Simulation summary

According to r²SCAN+rVV10, As2 Ba6 Br3 Rh1 [C2/m] has an E above hull of 0.0 meV/atom, an atomization energy per atom of 4.12 eV per atom and a calculated density of 4.97 g/cc.
According to DFT (r2SCAN), Ag1 La1 Ni1 Si2 [P4/nmm] has a shear modulus of 67.4 GPa, a Young modulus of 169 GPa, a Poisson's ratio (μ) of 0.25, a calculated density of 6.76 g/cc, a bulk modulus of 115 GPa and a universal anisotropy factor AU of 0.22.
According to DFT (r2SCAN), Al6 Ni1 Zn2 [P-62m] has a (ρλ)_max (worst transport axis) of 16.1 ×10⁻¹⁶ Ω m².
According to hybrid DFT (HSE06), Cu4 Te4 Ti1 [I-42m] has a calculated direct band gap of 1.84 eV, a calculated SOC-corrected band gap of 1.44 eV and a calculated smallest direct gap including spin–orbit coupling (SOC) of 1.73 eV.
At the r²SCAN+U level, brownmillerite Ca2Cr2O5 shows a highest spin moment in any atom-centred sphere of 2.35 μ_B and a relative energy of the lowest-lying non-altermagnetic spin structure (lowest altermagnet taken as zero) of -12 meV per magnetic atom.
At the DFT (r2SCAN) level, Ga6 Ho1 [P4/nbm] shows a mean Bader effective charge QB of Ho of 1.51 e and a mean Bader effective charge QB of Ga of -0.25 e.
According to r²SCAN+rVV10, Ce3 Cs3 Pb1 Te8 [R-3m] has a Cs 5p electron count per atom (filled states) of 6.0, a barycentre of the filled part of the Cs 5p band referenced to the Fermi energy of -8.72 eV, a Pb 6s electron count per atom (filled states) of 1.9, a barycentre of the filled part of the Pb 6s band referenced to the Fermi energy of -7.04 eV, a Pb 6p electron count per atom (filled states) of 1.8 and a Ce 5d electron count per atom (filled states) of 2.0.
According to r²SCAN+rVV10, As1 Ba2 Bi1 Zn1 [P2_1/m] has a Zn–As nearest-neighbor distance of 2.35 Å, a Zn–Bi nearest-neighbor distance of 2.78 Å and a Ba–As nearest-neighbor distance of 3.12 Å.
At the DFT (r2SCAN) level, Cu2 F5 [P-1] shows a mean Bader effective charge QB of Cu of 1.61 e and a mean Bader effective charge QB of F of -0.65 e.
According to DFT (r2SCAN), Ca1 Ru2 Ta1 [P4/mmm] has a free-carrier plasma energy without interband screening of 5.29 eV, a lowest bare plasma energy over all polarisations of 4.69 eV, a position of the lowest plasmon resonance of 12.00 eV, a total solar absorptance of an opaque surface of 44 %, a T_vis of a 10 nm film of 25 % and a bandwidth of hyperbolic dispersion of 0.00 eV.
At the DFT (r2SCAN) level, Ag2 Ca4 N1 [I4_1/amd] shows an avg. Bader vol. (Ca) of 15.6 Å^3, an avg. Bader vol. (Ag) of 42.1 Å^3 and an avg. Bader vol. (N) of 19.7 Å^3.
At the DFT (r2SCAN) level, Ca2LaTaO6 [Pc] shows an energy offset between the first and second valence bands of 0.00 eV.